Computed values

Si_3≡Si• defect near the interface of SiO$_{2}$ on Si-strained Si$_{0.75}$Ge$_{0.25}$(001), 0.8 Å into the Si0.75Ge0.25 from interface 2, total charge +1, reaction: Si-H → bare Si + H in a nearby bond by HSE06 hybrid DFT (remark: one path at one site in one model; this method missed its lab check) → energy of the transition state relative to the neutral passivated site alone and a hole at the valence edge of Si0.75Ge0.25 2.50 eV